First-principles data

[r²SCAN] Pr2Mg5Bi5 [R-3m]: volume = 30.1 Å³ per atom
[r²SCAN] K3U4O13 [I4/mmm]: calculated band-gap energy = 0.00 eV
[r2SCAN+U] Ba2CoTaO6 [C2/c]: volume = 13.3 Å³ per atom
[r²SCAN] CrCoNi3B5 [Amm2]: shear modulus of elasticity = 144 GPa, Young modulus = 370 GPa
[HSE06] CaMgZr2N4 [R-3m]: calculated minimum direct band gap = 2.58 eV
[r2SCAN+U] CaNiPd3O8 [R-3m]: volume = 13.4 Å³ per atom
[r²SCAN] BaOs2O6 [C2/m]: D_calc = 7.71 g/cm3, E_hull (compound itself excluded from the hull) = 48 meV per atom, cohesive energy E_c = 5.58 eV/atom
[r2SCAN+rVV10] Na2PtO2 [Immm]: ΔE_f = -1.20 eV/atom
[r²SCAN] Zr5Tl3 [I4/mcm], treated as non-magnetic: ΔE_f = -0.17 eV/atom
[r2SCAN+rVV10] SrCoOSe [P63mc]: volume = 19.7 Å³ per atom
[r2SCANh] CuAl2PN4 [I-42m]: calculated band-gap energy = 2.81 eV
[G0W0 from r2SCAN] Y2SeS2 [Fddd], start: r²SCAN: minimum over k of E_c(k) − E_v(k) in r2SCAN-based G0W0 = 3.00 eV, r2SCAN-based G0W0 direct–fundamental gap difference = 0.04 eV